{"compound": "GeBiSbTe4", "space_group": "R3m", "system": "sheet, 2 layers", "method": "rev-vdW-DF2", "remark": "doubtful", "ionization potential [eV]": 4.9}
{"compound": "NaTaO3 (sodium tantalum oxide)", "space_group": "Cmcm, orthorhombic", "system": "(100) facet, 10.8 Å thick", "method": "MS2", "electron affinity [eV]": 3.6}
{"compound": "Ga3AlN2P2", "space_group": "Cm", "system": "(010) surface, 3.5 Å film", "method": "PBEsol", "electron affinity [eV]": 3.4}
{"compound": "Sn2CGe", "space_group": "P-4m2, tetragonal", "system": "P at the Ge position (PGe), on 1 of 8 sublattice sites", "method": "PBE", "density of states within about 0.4 eV of the Fermi level [states/eV per atom]": 0.194}
{"compound": "GeSb2Te4", "space_group": "R3m, rhombohedral", "system": "two-dimensional crystal, 1-layer-thick film", "method": "r²SCAN+rVV10", "remark": "doubtful", "electron affinity [eV]": 4.7}
{"compound": "SnSi5Ge6", "space_group": "Cm, monoclinic", "system": "neutral Sn antisite on the Si site (SnSi) (site 4 of 5), 36-atom supercell, referenced to the pure elements", "method": "PBE", "defect formation energy [eV]": 0.2}
{"compound": "In2SeS", "space_group": "P63mc", "method": "LDA", "hole mass (harmonic mean over directions) [m_e]": 0.135}
{"compound": "chalcopyrite CdSiAs2", "system": "Al at the Cd position (AlCd), on 1 of 8 sublattice sites", "experiment": "undoped CdSiAs2 (chalcopyrite, I-42d): band gap 1.55 eV (298 K, direct)", "method": "LDA", "computed widest gap near the Fermi level [eV]": 0.385, "computed gap between filled and empty levels [eV]": 0.000}